First-principles data

With SOGGA, we obtain for the La-Pd-Ga compound LaPdGa3 [I4mm, #107] an energy of formation of -0.77 eV per atom.
With SOGGA, we obtain for the niobium tantalum carbide Nb2TaC3 [Immm, #71] an energy of formation of -0.66 eV per atom.